Computed values

* rhombohedral PbSn6GeS8 [R3, rhombohedral], light: lamp, lifetime: 1, gap: HSE06, bands: semilocal: a photovoltaic cell's simulation (drift-diffusion, with HSE06's gap and AMSET on r²SCAN's bands) PV cell efficiency (lamp illumination) 9 %, open-circuit voltage under lamp illumination 0.33 V, Jsc/Pin under the lamp 443 mA/W, fill factor under lamp illumination 62 %